compound & space group & method & unsigned on-site spin magnetic moment (Cu, w/ SOC) [Bohr magnetons] & net spin magnetic moment including spin–orbit interaction [μB per formula unit] \\
\hline
TlCu(CO$_{3}$)(OH) & P6$_{3}$/m & r2SCAN+U+rVV10 & 0.73 & 1.00 \\